Calculated properties

InLaSr2Te4 (P2/m), neutral lanthanum-on-strontium antisite (LaSr) (site 1 of 2), 32-atom cell, from the pure elements
functional: HSE06 hybrid DFT
remark: doubtful: it includes the strain energy of another functional's geometry
E_form: 0.00 eV